Computed values

Task: estimate the r2SCAN+rVV10 with HSE06 band edges result for a WTe<sub>2</sub> (001) [Pmn2<sub>1</sub>]/SrH<sub>2</sub> (100) [Pnma] Schottky contact (remark: this method failed a lab check: a barrier's change between two metals on one substrate).
Answer: n-type SBH 3.11 eV and p-type SBH 1.10 eV

Q: What does r2SCAN+rVV10 with HSE06 band edges give for single-layer antimonene/Cr (110) (remark: this method failed a lab check: a barrier's change between two contacts, against spectra)?
A: The n-type SBH is 0.812 eV and the p-type SBH is 0.657 eV.

Q: What does r2SCAN+rVV10 with HSE06 band edges give for I4/mcm Ir3Si(110) on Cmc21 ZrGeTe4(010) (remark: this method failed a lab check: a barrier's change between two metals on one substrate)?
A: The n-type SBH is 0.547 eV and the p-type SBH is 0.0913 eV.

Q: What does r2SCAN+rVV10 with HSE06 band edges give for single-layer ZrS<sub>3</sub>/Mg (10-10) (remark: the sheet didn't stay whole; this method failed a lab check: a barrier's change between two contacts, against spectra)?
A: The n-type SBH is 0.164 eV and the p-type SBH is 1.86 eV.

Q: What does r2SCAN with HSE06 band edges give for Pb/BAs (110) (remark: this method failed a lab check: a barrier's change between two contacts on one III–V crystal; this method failed a lab check: a barrier's change between two nitrides or other such compounds on Si or Ge)?
A: The n-type SBH is 1.53 eV and the p-type SBH is 0.231 eV.

Task: estimate the r2SCAN+rVV10 with HSE06 band edges result for a Ni<sub>2</sub>Si (101) [Pnma]/RbAgO (110) [I4/mmm] Schottky contact (remark: this method failed a lab check: a barrier's change between two metals on one substrate).
Answer: n-type SBH 0.785 eV and p-type SBH 2.10 eV

Task: estimate the r2SCAN+rVV10 with HSE06 band edges result for a MoN (11-20) [P6<sub>3</sub>mc]/ZrSiO<sub>4</sub> (110) [I4<sub>1</sub>/amd] Schottky contact (remark: this method failed a lab check: a barrier's change between two metals on one substrate).
Answer: n-type SBH 1.66 eV and p-type SBH 4.83 eV

Task: estimate the r2SCAN+rVV10 with HSE06 band edges result for a ZrN (100) [Fm-3m]/HgCdTe<sub>2</sub> (001) [P-4m2] [zincblende (100)] Schottky contact (remark: this method failed a lab check: a barrier's change between two metals on one substrate).
Answer: n-type SBH -0.205 eV and p-type SBH 0.637 eV

Task: estimate the r2SCAN+rVV10 with HSE06 band edges result for a LuPd (110) [Pm-3m]/SiO<sub>2</sub> (100) [P4<sub>1</sub>2<sub>1</sub>2] Schottky contact (remark: this method failed a lab check: a barrier's change between two metals on one substrate).
Answer: n-type SBH 2.57 eV and p-type SBH 4.98 eV

Q: What does r2SCAN+rVV10 with HSE06 band edges give for an InTe (100) [Fm-3m]/ZrO<sub>2</sub> (110) [Pca2<sub>1</sub>] Schottky contact, fit 3 (remark: this method failed a lab check: a barrier's change between two metals on one substrate)?
A: The n-type SBH is 1.87 eV and the p-type SBH is 3.63 eV.

Task: estimate the r2SCAN with HSE06 band edges result for PdIn/InP (110) (remark: this method failed a lab check: a barrier's change between two contacts on one III–V crystal; this method failed a lab check: a barrier's change between two nitrides or other such compounds on Si or Ge).
Answer: n-type SBH 0.419 eV and p-type SBH 0.917 eV

Q: What does r2SCAN with HSE06 band edges give for YSi/InGaP<sub>2</sub> (001) (remark: this method failed a lab check: a barrier's change between two contacts on one III–V crystal; this method failed a lab check: a barrier's change between two nitrides or other such compounds on Si or Ge)?
A: The n-type SBH is 0.570 eV and the p-type SBH is 1.16 eV.

Task: estimate the r2SCAN with HSE06 band edges result for Cr on BP(001) (remark: this method failed a lab check: a barrier's change between two contacts on one III–V crystal; this method failed a lab check: a barrier's change between two nitrides or other such compounds on Si or Ge).
Answer: n-type SBH 0.948 eV and p-type SBH 0.999 eV

Q: What does r2SCAN+rVV10 with HSE06 band edges give for an Au (111) [Fm-3m]/MgTi<sub>2</sub>O<sub>5</sub> (001) [Cmcm] Schottky contact (remark: this method failed a lab check: a barrier's change between two metals on one substrate)?
A: The n-type SBH is 2.21 eV and the p-type SBH is 2.24 eV.

Q: What does r2SCAN+rVV10 with HSE06 band edges give for Li<sub>2</sub>O (111) with a W (110) overlayer?
A: The n-type SBH is 4.84 eV.

Q: What does r2SCAN+rVV10 with HSE06 band edges give for a Hf (10-11) [P6<sub>3</sub>/mmc]/InGaO<sub>3</sub> (10-10) [P6<sub>3</sub>/mmc] Schottky contact (remark: this method failed a lab check: a barrier's change between two metals on one substrate)?
A: The n-type SBH is 0.0263 eV and the p-type SBH is 3.27 eV.